{"formula": "Cd3NiCr8S16", "sg": "Cc", "xc": "r2SCAN", "largest atomic magnetic moment [μB]": 2.80, "volume magnetization μ_0M [T]": 0.49}
{"formula": "Pd15Si8", "sg": "P63/m", "case": "nonmagnetic calculation", "xc": "r2SCAN", "formation enthalpy [eV per atom]": -0.67}